Calculated properties

Compound; Symmetry; Case; Functional; Remark; Surface energy γ [J m⁻²]; expt.
Al2PAs; No. 156; (11-20) slab, d_slab = 3.9 Å; PBEsol; doubtful: it includes the strain energy of another functional's geometry; 0.7; -
Ti2CN; R-3m; (10-10) surface, 3.5 Å film; PBE; -; 2.7; -
In2AuSb2; No. 13; (001) slab, d_slab = 8.6 Å; PBEsol; -; 0.5; -
rutile TiO2; No. 136; (100) slab, d_slab = 11.5 Å; r2SCAN+rVV10; doubtful: it includes the strain energy of another functional's geometry; 1.2; TiO2 (rutile, P42/mnm): mean surface energy 2.2 J/m² (anhydrous surface)
CuSr2O3; No. 71; (001) slab, d_slab = 12.7 Å; PBE; -; 0.6; -
L10 GaMn; -; (101) slab, d_slab = 6.5 Å; PBEsol; doubtful: it includes the strain energy of another functional's geometry; 1.7; -
naquite (FeSi); -; (001) slab, d_slab = 8.8 Å; PET-MAD-S 1.6 (machine-learned potential); -; 2.7; -
hcp Pb; No. 194; (0001) slab, d_slab = 17.5 Å; EAM (force field); -; 0.3; Pb (fcc, Fm-3m): mean surface energy 0.61 J/m² (value for 0 K)